Simulation summary

We ran B3LYP-D4/C-PCM with 12 explicit outer waters on aqueous [Ce(H3SiO4)(H2O)7]²⁺ (dodecahedral, doublet, ligand bound by 1 O, protonated at O ×3; ligand, in any protonation state: silicate) and found that its average Ce–O bond distance to the ligand is 2.376 Å, its mean cerium–oxygen distance for inner-sphere water ligands is 2.614 Å, its hydrogen-bond number NHB (donor: solute, acceptor: outer waters) is 13 and its number of hydrogen bonds accepted from outer-sphere water molecules is 7.

When aqueous [Ce(HO2)3(H2O)4]⁺ (roughly bicapped square antiprismatic, singlet, ligand bound by 3 O and 3 OH, protonated at coordinated O ×3; ligand, in any protonation state: peroxide) is calculated with B3LYP-D4/C-PCM with 12 explicit outer waters, the average Ce–O bond distance to the ligand is 2.252 Å, the mean bond length from Ce to the ligand's OH is 2.514 Å, the mean cerium–oxygen distance for inner-sphere water ligands is 2.619 Å, the hydrogen-bond number NHB (donor: solute, acceptor: outer waters) is 11 and the number of hydrogen bonds accepted from outer-sphere water molecules is 8.

When the aqueous species Ce(HO₂)(H₂O)₇³⁺ (capped square antiprismatic, singlet, ligand bound by 1 O and 1 OH, protonated at coordinated O; ligand, in any protonation state: peroxide) is calculated with B3LYP-D4/C-PCM with 12 explicit outer waters, the average Ce–O bond distance to the ligand is 2.181 Å, the mean bond length from Ce to the ligand's OH is 2.508 Å, the mean cerium–oxygen distance for inner-sphere water ligands is 2.477 Å, the hydrogen-bond number NHB (donor: solute, acceptor: outer waters) is 13 and the number of hydrogen bonds accepted from outer-sphere water molecules is 1.